Simulation summary

According to HSE, V_O near the a-La₂O₃/a-SiO₂ interface (z = 3.3 Å into a-SiO₂ (z = 0 at interface 2), bonding neighbors: 2 Si) (remark: one site in one model; this method missed its lab check) has an isotropic HFCC (29Si) of the atom with the largest spin population, charge state +1 of -1190.3 MHz.
According to HSE, the V_N + 2H defect close to the Si₃N₄/Si(001) interface (in the amorphous Si₃N₄, 2.1 Å away from interface 1) (remark: one site in one model; the passivant doesn't stay bonded at the defect; this method missed its lab check) has an isotropic HFCC (29Si) of the atom with the largest spin population, charge state +2 of -756.7 MHz.
According to HSE, a Si vacancy near the interface of SiO2 on relaxed Si0.5Ge0.5(001) (3.3 Å into the Si0.5Ge0.5 from interface 2, at a site bonded to 2 Ge + 2 Si) (remark: one site in one model; this method missed its lab check) has an isotropic HFCC (29Si) of the atom with the largest spin population, charge state -1 of -345.1 MHz.
According to HSE, an O vacancy with added 2 H near the interface of SiO2 on Si(001) (model 2) (0.2 Å into the amorphous SiO2 from interface 1) (remark: one site in one model; this method missed its lab check) has an isotropic HFCC (29Si) of the atom with the largest spin population, charge state +1 of -223.1 MHz.
According to HSE, a Si vacancy near the relaxed Si₀.₂₅Ge₀.₇₅(001)/SiO₂ interface (2.4 Å from interface 1 on the Si₀.₂₅Ge₀.₇₅ side, at a site with 2 Ge and 2 Si nearest neighbours) (remark: one site in one model; the defect moves or rebonds away from this site; its rebonding leaves an atom further out short of a bond; this method missed its lab check) has an isotropic HFCC (29Si) of the atom with the largest spin population, charge state -3 of -415.9 MHz.
At the HSE level, B_i near the SiO₂/Si₃N₄ interface (1.1 Å into the amorphous Si3N4 from interface 2, bonded to 1 N + 2 O at charge +3, bonded to 1 N + 1 O + 1 Si at charge -1) (remark: one site in one model; its rebonding leaves an atom further out short of a bond; the defect moves or rebonds away from this site; this method missed its lab check) shows an isotropic HFCC (29Si) of the atom with the largest spin population, charge state +2 of -869.3 MHz.
According to HSE, H interstitial near the o-HfO₂(100)/a-SiO₂ interface (6.4 Å deep in the amorphous SiO₂ measured from interface #1, number of bonds: 1 to O for charge +1 e, 1 to Si for charge -1 e) (remark: one site in one model; the H stays a proton, with its electrons on the stack's own atoms; this method missed its lab check) has an isotropic HFCC (29Si) of the atom with the largest spin population, charge state 0 of -1238.8 MHz.
According to HSE, a Si vacancy near the SiO₂/Si₀.₇₅Ge₀.₂₅(001) interface (Si₀.₇₅Ge₀.₂₅ strained to Si) (5.0 Å from interface 1 on the Si₀.₇₅Ge₀.₂₅ side, at a site with 1 Ge and 3 Si nearest neighbours) (remark: one site in one model; this method missed its lab check) has an isotropic HFCC (29Si) of the atom with the largest spin population, charge state +1 of -264.0 MHz.
According to HSE, a Si vacancy with added H near the interface of pseudomorphic Si0.75Ge0.25 on Si(001) (Si side of interface 1, d = 3.4 Å) (remark: one site in one model; this method missed its lab check) has an isotropic HFCC (29Si) of the atom with the largest spin population, charge state 0 of -287.9 MHz.
According to HSE, an O-substituted N dangling bond (two Si neighbours) near the Si₂N₂O/Si(001) interface (in the amorphous Si₂N₂O, 0.4 Å away from interface 1) (remark: one site in one model; this method missed its lab check) has an isotropic HFCC (29Si) of the atom with the largest spin population, charge state +1 of -293.1 MHz.
According to HSE, a Si vacancy near the interface of a HfO₂/SiO₂ stack on Si(001) (Si region, 3.0 Å from its upper (001) boundary with SiO₂ (interface no. 1), 4 Si in the site's first coordination shell) (remark: one site in one model; this method missed its lab check) has an isotropic HFCC (29Si) of the atom with the largest spin population, charge state +1 of -301.2 MHz.
According to HSE, the C vacancy near the interface of a SiO₂ layer on 4H-SiC(11-20) (site coordinated to 4 Si in the 4H-SiC layer, at a distance of 2.3 Å from interface 1) (remark: one site in one model; involves a charge that breaks a bond of the interface's own; this method missed its lab check) has an isotropic HFCC (29Si) of the atom with the largest spin population, charge state -1 of -443.1 MHz.